Simulation summary

YZn2AlGa in Pmm2 by r²SCAN => ρ_calc 5.825 g/cm3, mean nearest-neighbour (NN) spacing 2.597 Å
Fe2NiPd in P4/nmm by GGA-PBEsol => ρ_calc 9.574 g/cm3, mean nearest-neighbour (NN) spacing 2.504 Å, length of lattice vector a 2.576 Å, c-axis lattice parameter 14.47 Å, average of the 12 shortest interatomic distances from the Fe site 2.551 Å
Zn₃MgS₄ in Cmmm by HSE => ρ_calc 4.350 g/cm3, mean nearest-neighbour (NN) spacing 2.539 Å, length of lattice vector a 7.219 Å, length of lattice vector b 10.20 Å, c-axis lattice parameter 3.614 Å, average of the 6 shortest interatomic distances from the Zn site 2.546 Å
NiAg4 in Immm by r²SCAN => ρ_calc 10.26 g/cm3, mean nearest-neighbour (NN) spacing 2.750 Å, length of lattice vector a 2.861 Å, length of lattice vector b 3.845 Å, c-axis lattice parameter 14.42 Å, average of the 12 shortest interatomic distances from the Ni site 2.779 Å
InScGe₂O₇ in C2/m, C2 configuration, 67% heteroatomic pairs by r²SCAN => ρ_calc 4.935 g/cm3, mean nearest-neighbour (NN) spacing 1.815 Å, length of lattice vector a 10.63 Å, length of lattice vector b 8.761 Å, c-axis lattice parameter 6.658 Å, β (conventional cell) 115.1 deg
RbBrF₂ in R-3m by HSE => ρ_calc 3.033 g/cm3, mean nearest-neighbour (NN) spacing 2.188 Å, length of lattice vector a 4.581 Å, average of the 6 shortest interatomic distances from the Rb site 2.865 Å
Sr₃Nb₂TiO₉ in P-3m1 by r²SCAN => ρ_calc 5.560 g/cm3, mean nearest-neighbour (NN) spacing 2.154 Å, length of lattice vector a 5.649 Å, c-axis lattice parameter 6.922 Å, average of the 12 shortest interatomic distances from the Sr site 2.825 Å
YNaO₂ in P6₃/mmc by GGA-PBEsol => ρ_calc 3.568 g/cm3, mean nearest-neighbour (NN) spacing 2.164 Å, length of lattice vector a 3.465 Å, c-axis lattice parameter 12.88 Å, average of the 2 shortest interatomic distances from the Na site 2.125 Å
Zn₃Hg₂S₄Se in I-4m2 by HSE => ρ_calc 5.852 g/cm3, mean nearest-neighbour (NN) spacing 2.434 Å, length of lattice vector a 3.984 Å, c-axis lattice parameter 28.76 Å, average of the 4 shortest interatomic distances from the Zn site 2.373 Å
ZrHf3Si3Ge in Pm by r²SCAN => ρ_calc 9.402 g/cm3, mean nearest-neighbour (NN) spacing 2.584 Å, length of lattice vector a 5.279 Å, length of lattice vector b 3.752 Å, c-axis lattice parameter 7.468 Å, β (conventional cell) 110.7 deg
Ba₂InSnP in P2₁/m by r²SCAN => ρ_calc 5.235 g/cm3, mean nearest-neighbour (NN) spacing 2.956 Å, length of lattice vector a 8.217 Å, length of lattice vector b 4.911 Å, c-axis lattice parameter 8.492 Å, β (conventional cell) 93.63 deg
BaPb₂Te₂Se in Immm by r²SCAN => ρ_calc 6.866 g/cm3, mean nearest-neighbour (NN) spacing 3.231 Å, length of lattice vector a 4.663 Å, length of lattice vector b 6.558 Å, c-axis lattice parameter 14.01 Å, average of the 6 shortest interatomic distances from the Ba site 3.393 Å
Li₂MgI₄ in P2/m by HSE => ρ_calc 4.241 g/cm3, mean nearest-neighbour (NN) spacing 2.898 Å
NbWRuCu₅ in Pmm2 by r²SCAN => ρ_calc 10.83 g/cm3, mean nearest-neighbour (NN) spacing 2.571 Å, length of lattice vector a 3.679 Å, length of lattice vector b 3.957 Å, c-axis lattice parameter 7.327 Å, average of the 12 shortest interatomic distances from the Cu site 2.665 Å
LaCoAuGa₂ in P4/nmm by r²SCAN => ρ_calc 9.374 g/cm3, mean nearest-neighbour (NN) spacing 2.607 Å, length of lattice vector a 4.439 Å, c-axis lattice parameter 9.606 Å, average of the 5 shortest interatomic distances from the Co site 2.386 Å
La2FeRu2Ni in C2/m by r²SCAN => ρ_calc 9.112 g/cm3, mean nearest-neighbour (NN) spacing 2.688 Å, length of lattice vector a 8.867 Å, length of lattice vector b 5.549 Å, c-axis lattice parameter 5.052 Å, β (conventional cell) 119.3 deg